Computed values

With LC-ωPBE-D3(BJ)/SMD//B3LYP-D4 with no outer waters, we obtain for the aqueous conversion of [Y(NH3)(OH)(H2O)6]²⁺ (dodecahedral, singlet) to [Y(NH3)(OH)(H2O)5]²⁺ (capped octahedral, singlet) (H₂O(l) used to balance the equation) (remark: not checked against measurements) a standard Gibbs energy change at 25 °C of -6.6 kJ/mol. Calculations on an O atom (in CH3O3S; bonded to S, and to 2 Mo of the surface) of reacted MeSO3H (split into CH3O3S (on Mo) and H (on O)) on Mo(110), with half a layer of O in threefold hollows (2×1) (coverage 0.89 per nm²) with r²SCAN ΔSCF on r²SCAN+rVV10 geometries (remark: its lab check passed, but had no case like this; other products may be lower) yield a core-level O 1s binding energy (from the Fermi level, calibrated to one measured line) of 532.57 eV.